Computed values

r²SCAN+rVV10 predicts that a vanadium-for-Mo substitution (site 1 of 2) in Mo$_2$S$_6$Sn [P3m1, no. 156] (1 in 8) has a ΔE$_{sub}$ of -0.15 eV.
MS1 predicts that Sc$_\text{Ti}$ in Ba$_2$O$_6$SnTi [Fm$\bar{3}$m, no. 225] (1 in 4) (remark: doubtful: it includes the strain energy of another functional's geometry) has a ΔE$_{sub}$ of 1.41 eV.